DFT results

complex of added fluorine and a trivalent carbon center (back-bonded to three Si) near the interface in structural model 2 of SiO2-covered polar-face 4H-SiC, in the 4H-SiC, 1.0 Å away from interface 2 with SiO2, C face (000-1) by r²SCAN (remark: one site in one model; the site was built around H, so may be tight; a lower structure may be missing; not checked against measurements) => F binding energy at fixed charge state q = 0 (free-atom reference, positive = bound) 3.55 eV, energy gained on binding a free F atom with the Fermi level at the top of the 4H-SiC valence band 3.55 eV, BE w.r.t. free F atom (positive = bound, midgap E_F in 4H-SiC) 3.47 eV, F removal energy referenced to the free atom at E_F = E_v + E_g of 4H-SiC (positive if bound) 2.16 eV
oxygen vacancy with incorporated fluorine near the interface between amorphous HfO2 and the amorphous Al2O3 beneath it, a-HfO2 side of interface 1, d = 1.9 Å by HSE (remark: one site in one model; the defect moves or rebonds away from this site; a lower structure may be missing; a nearby site is lower; a lower state of another sort isn't counted; not checked against measurements) => F binding energy with E_F at the valence band edge of a-HfO2 (free-atom reference, positive = bound) 1.46 eV, energy required to remove the F atom to a free atom, with the Fermi level at midgap of amorphous HfO2 4.24 eV
N on O's site with added F near the interface of amorphous SiO2 on amorphous InGaZnO4, 1.3 Å into the amorphous InGaZnO4 from interface 1 by HSE (remark: one site in one model; its depth differs with its charge; not checked against measurements) => F binding energy at fixed charge state q = -1 (free-atom reference, positive = bound) 2.89 eV, energy released on binding a free F atom, with the Fermi level at the conduction-band minimum of amorphous InGaZnO4 3.05 eV
oxygen vacancy with incorporated fluorine near the interface between amorphous La2O3 and the amorphous SiO2 beneath it, a-La2O3 side of interface 1, d = 3.1 Å by HSE (remark: one site in one model; a lower electronic state wasn't relaxed; not checked against measurements) => F binding energy at fixed charge state q = -1 (free-atom reference, positive = bound) 6.95 eV, energy released on binding a free F atom, with the Fermi level at the conduction-band minimum of amorphous La2O3 6.95 eV